Simulation summary

Compound, Case, Method, Remark, Result
bare Co(0001), "Cl atom (bonded to W) of intact adsorbed WCl5, coverage 1.19 per nm²", r2SCAN ΔSCF on r2SCAN+rVV10 geometries, not checked against measurements, "Cl 2p3/2 BE shift, initial-state part (adsorbate-free surface WF added, reference: Cl bonded to H in gas-phase HCl) -0.71 eV"
amorphous HfO2 bearing 6.7 OH groups per square nanometer, "Cl atom (in Cl5W; bonded to W; Cl-W 2.27 Å; one of 3 alike) of reacted WCl6 (split into Cl5W (on Hf and O) and Cl (on Hf)), adsorbed at a surface density of 0.84 × 10¹⁴ per cm²", r2SCAN ΔSCF on r2SCAN+rVV10 geometries, "not checked against measurements; one small patch, and a learned potential made the glass; other products may be lower", "Cl 2p3/2 binding-energy shift excluding final-state relaxation, relative to Cl bound to W in gaseous WCl6 -0.67 eV"